r2SCAN+rVV10 shifted to the HSE06 gap predicts that USm6S12 (No. 148) (remark: 4f levels left out) has a theoretical absorption onset relative to the band gap of 0.35 eV, an optical absorption edge at 10 μm⁻¹ (direct transitions only) of 2.79 eV, an α at 589 nm (direct transitions only) of 0.60 per μm and a η_max of an ideal 0.5 μm thick solar cell (direct transitions only) of 14.9 %.
r2SCAN+rVV10 shifted to the HSE06 gap predicts that PdGeSe3 (C2/m) has a theoretical absorption onset relative to the band gap of 0.22 eV, an optical absorption edge at 10 μm⁻¹ (direct transitions only) of 2.31 eV, an α at 589 nm (direct transitions only) of 2.7 per μm and a η_max of an ideal 0.5 μm thick solar cell (direct transitions only) of 21.9 %.
r2SCAN shifted to the HSE06 gap gives Ag6Cl5F (No. 12) a theoretical absorption onset relative to the band gap of 1.86 eV, an optical absorption edge at 10 μm⁻¹ (direct transitions only) of 4.23 eV, an α at 589 nm (direct transitions only) of 0.00 per μm and a η_max of an ideal 0.5 μm thick solar cell (direct transitions only) of 1.0 %.
r2SCAN shifted to the HSE06 gap gives LiCm2RuO6 (No. 14) a theoretical absorption onset relative to the band gap of 0.12 eV, an optical absorption edge at 10 μm⁻¹ (direct transitions only) of 2.58 eV, an α at 589 nm (direct transitions only) of 0.00 per μm and a η_max of an ideal 0.5 μm thick solar cell (direct transitions only) of 13.4 %.